Calculated properties

crystal; method; remark; result
gas-phase dissociative electron attachment e⁻ + Ge(OH)(OiPr) → Ge(OiPr) + OH⁻; r2SCAN-D4//ωB97X-D3(BJ); not checked against measurements; thermochemical threshold energy at 0 K 2.82 eV
gas-phase dissociation SiMe3(O2CH) → SiMe2(O2CH) + CH3; ωB97M-V//ωB97X-D3(BJ); not checked against measurements; bond dissociation energy at 0 K 3.96 eV